Calculated properties

r²SCAN gives Ag diffusion along the Σ7 (321)[-111] symmetric tilt grain boundary in fcc Au (remark: this method missed its lab check) an E_seg relative to the most stable bulk Au site (negative = bound) of -0.01 eV.